First-principles data

crystal	space group	case	functional	density of states within about 0.2 eV of the Fermi level [states/eV per atom]
RhNi3Se8	P-3m1	2D sheet, number of layers: 1	DFT-LDA	0.418
YPt2Ga(11-20)	P63/mmc	10.8 Å thick layer	hybrid DFT (HSE06)	0.383